[strained cells' stresses (r²SCAN+rVV10)] GeSi2Se6 (space group C2/c): longitudinal modulus, as AMSET was given it = 51 GPa
[strained cells' stresses (r²SCAN)] K4ZnF6 (space group R-3c): longitudinal modulus, as AMSET was given it = 64 GPa
[strained cells' stresses (r²SCAN)] Li2BaSiTe4 (space group I-42m): longitudinal modulus, as AMSET was given it = 48 GPa
[strained cells' stresses (r²SCAN+rVV10)] CaBi2Se4 (space group R-3m): longitudinal modulus, as AMSET was given it = 66 GPa
[strained cells' stresses (r²SCAN)] LiSbTeO6 (space group P-31c): longitudinal modulus, as AMSET was given it = 122 GPa
[strained cells' stresses (r²SCAN+rVV10)] Li2MgGeTe4 (space group I-4): longitudinal modulus, as AMSET was given it = 42 GPa
[strained cells' stresses (r²SCAN+rVV10)] RbPSe3 (space group P3121): longitudinal modulus, as AMSET was given it = 28 GPa
[strained cells' stresses (r²SCAN+rVV10)] ordered Sn0.2Ge0.8Te0.8Se0.2 (space group R3m), temperature: 600, bands: hse06, carriers: holes, doping: 19: longitudinal modulus, as AMSET was given it = 73 GPa